r2SCAN-D4//ωB97X-D3(BJ) gives the pre-reaction complex of the gas-phase protolysis NbF4I + HI → NbF3I2 + HF (total electron spin 0) (remark: not checked against measurements) an enthalpy at 298 K relative to the separated reactants of -17.5 kJ/mol.
r2SCAN-D4//ωB97X-D3(BJ) gives the encounter complex of Rh(CH2CHCH2)(CO) and H2S en route to the oxidative-addition product RhH(CH2CHCH2)(SH)(CO) in the gas phase (total electron spin 0) (remark: not checked against measurements) an enthalpy at 298 K relative to the separated reactants of -120.1 kJ/mol.
ωB97M-V//ωB97X-D3(BJ) gives an intermediate formed when IrHF5 undergoes gas-phase ligand exchange with AlH3 to yield IrH2F4 and AlH2F (quartet, whose only reacting bonds are the old Ir-F and the new Al-F) (remark: not checked against measurements; strong spin-orbit coupling is left out) an enthalpy at 298 K relative to the separated reactants of -299.9 kJ/mol.
PW6B95-D3(BJ)//ωB97X-D3(BJ) predicts that an intermediate of the gas-phase ligand exchange Si(OCH3)4 + SiH3N(CH3)2 → Si(N(CH3)2)(OCH3)3 + SiH3OCH3 (singlet, with both the old and the new bonds) (remark: not checked against measurements) has an enthalpy at 298 K relative to the separated reactants of 26.6 kJ/mol.
PBE0-D3(BJ)//ωB97X-D3(BJ) predicts that the Rh(CH3)(CO)2···In(CH3)2Cl product complex formed by gas-phase ligand exchange between RhCl(CO)2 and In(CH3)3 (total electron spin 0) (remark: not checked against measurements) has an enthalpy at 298 K relative to the separated reactants of -168.1 kJ/mol.
PW6B95-D3(BJ)//ωB97X-D3(BJ) predicts that the reactant complex of the gas-phase ligand exchange Sb(N(CH3)2)3 + BH3 → SbH(N(CH3)2)2 + BH2N(CH3)2 (singlet) (remark: not checked against measurements) has an enthalpy at 298 K relative to the separated reactants of -161.0 kJ/mol.
PBE0-D3(BJ)//ωB97X-D3(BJ) gives the pre-reaction complex of the gas-phase protolysis RuO(NH2)2F2 + NH3 → RuO(NH2)3F + HF (total electron spin 0) (remark: not checked against measurements) an enthalpy at 298 K relative to the separated reactants of -27.0 kJ/mol.
r2SCAN-D4//ωB97X-D3(BJ) gives the reactant complex of the gas-phase abstraction Ru(PhEt)(chd) + F → Ru(cyclo[C(CHCH3)CHCHCHCHCH])(chd) + HF (doublet; PhEt: ethylbenzene, chd: 1,3-cyclohexadiene) (remark: not checked against measurements) an enthalpy at 298 K relative to the separated reactants of -257.9 kJ/mol.
PBE0-D3(BJ)//ωB97X-D3(BJ) gives the pre-reaction complex of the gas-phase protolysis Ta(CH3O)3Cl2 + CH3OH → Ta(CH3O)4Cl + HCl (total electron spin 0) (remark: not checked against measurements) an enthalpy at 298 K relative to the separated reactants of -70.3 kJ/mol.
ωB97M-V//ωB97X-D3(BJ) gives the pre-reaction complex of the gas-phase protolysis Ta(CH3O)2Br3 + CH3OH → Ta(CH3O)3Br2 + HBr (total electron spin 0) (remark: not checked against measurements) an enthalpy at 298 K relative to the separated reactants of -88.2 kJ/mol.
r2SCAN-D4//ωB97X-D3(BJ) gives the reactant complex of the gas-phase abstraction Ta(CH3)3Cl2 + NH2 → Ta(CH2)(CH3)2Cl2 + NH3 (doublet) (remark: not checked against measurements) an enthalpy at 298 K relative to the separated reactants of -111.9 kJ/mol.
ωB97M-V//ωB97X-D3(BJ) predicts that the pre-reaction complex of the gas-phase protolysis InF3 + CH3SH → In(CH3S)F2 + HF (total electron spin 0) (remark: not checked against measurements) has an enthalpy at 298 K relative to the separated reactants of -103.8 kJ/mol.